DFT results

## FeSi in Pm-3m, interstitial H
r2SCAN meta-GGA results
interstitial hydrogen binding energy: -1.98 eV
effective volume of one added hydrogen atom: 4.1 Å^3
ΔM_tot of the cell on adding one H atom: 1.06 μ_B

## AlCd2LiMg2Te6 in C222
HSE06+D3 results
magnetization M: 0.00 μ_B/atom

## TbNiRhAs2 (terbium nickel rhodium arsenide) in P4/nmm, (103) facet, spin-unpolarized
r2SCAN meta-GGA results
vacuum work function: 4.27 eV

## MgPtMoO6 (magnesium platinum molybdenum oxide) in P312, (0001) facet
r2SCAN meta-GGA results
remark: may be polar
specific surface energy: 1.37 J/m^2

## Zr3Au2N2 (zirconium gold nitride) in R-3m
r2SCAN meta-GGA results
ρ: 10.57 g cm⁻³
decomposition energy (negative if stable): 132 meV/atom
E_coh: 6.04 eV/atom
density of states at the Fermi level: 0.30 per eV per atom

## Sc6Ta3C6S2Br in P63/mmc
r2SCAN meta-GGA results
ρ: 6.88 g cm⁻³
decomposition energy (negative if stable): 5 meV/atom
E_coh: 6.84 eV/atom
density of states at the Fermi level: 0.25 per eV per atom

## RbNaCa2Re2O10 in P4/nmm
HSE06 hybrid DFT results
theoretical E_gap: 3.29 eV

## matlockite-type lead bromofluoride
r2SCAN+rVV10 results
K_0: 49 GPa

## CdSiN2 in Pna21, (100) surface
r2SCAN meta-GGA results
remark: on (100), C nearest to Cd, H to N
DFT-r2SCAN reaction barrier for CH4 dissociation starting from the free molecule and clean surface: 0.43 eV
DFT-r2SCAN reaction barrier for CH4 dissociation from the adsorbed molecular precursor: 0.61 eV
r2SCAN transition-state energy for CH4 dissociation: 0.43 eV

## Co2HfSi (cobalt hafnium silicide) in P63/mmc
r2SCAN meta-GGA results
K_0: 221 GPa

## Ni6SnSb (nickel tin antimonide) in Pmm2
r2SCAN meta-GGA results
shear modulus of elasticity: 64 GPa
Young's modulus E: 173 GPa

## InGaAs2 (indium gallium arsenide) in Pca21, V_In^{0} defect, In-rich growth conditions
r2SCAN+rVV10 results
formation energy E_f: 3.60 eV

## Ag3TaF8 in I422
r2SCAN meta-GGA results
formation energy from the elements: -2.36 eV/atom

## As4BaCs2K3Li3MgNi2S4 in P-1
r2SCAN meta-GGA results
formation energy from the elements: -1.11 eV/atom

## Y3ScO6 (yttrium scandium oxide) in R-3, (21-34) facet
G₀W₀@r2SCAN, with the vacuum from r2SCAN results
remark: about 0.3 eV less on a face of like energy
G0W0 electron affinity of the most stable surface: 0.00 eV
G₀W₀ ionization energy (IE) of the lowest-energy facet: 6.81 eV

## WNi3P12 in R-3, interstitial He
r2SCAN meta-GGA results
interstitial helium binding energy: -0.20 eV
effective volume of one added helium atom: 1.0 Å^3
ΔM_tot of the cell on adding one He atom: 0.03 μ_B